Simulation summary

PBE run on WMoN2 in P3m1, (11-20) surface, 8.8 Å film finished: E_surf = 1.19 J/m²
PBE run on Cd4SSeTe2 in Cm, (010)-oriented surface, 4.4 Å thick (remark: doubtful: it includes the strain energy of another functional's geometry) finished: E_surf = 0.16 J/m²
PBEsol run on ordered Ba0.5Ca0.5F2 in R-3m, (11-20)-oriented surface, 8.3 Å thick finished: E_surf = 0.36 J/m²
r2SCAN run on AgTi2 in I4/mmm, (110)-oriented surface, 16.1 Å thick finished: E_surf = 2.05 J/m²
PET-OMat-S (machine-learned potential) run on CoNiSi4 in P4/mmm, (101) surface, 9.3 Å film finished: E_surf = 1.31 J/m²
MACE-MPA-0 (machine-learned potential) run on rock-salt lead monosulfide in Fm-3m, (001)-oriented surface, 14.6 Å thick finished: E_surf = 0.20 J/m²
PBEsol run on CrW2HfN2 in P4mm, (110)-oriented surface, 4.3 Å thick (remark: doubtful: it includes the strain energy of another functional's geometry) finished: E_surf = 2.38 J/m²
PW91 run on ordered Cd0.5Hg0.5S in P3m1, (11-20)-oriented surface, 6.2 Å thick finished: E_surf = 0.31 J/m²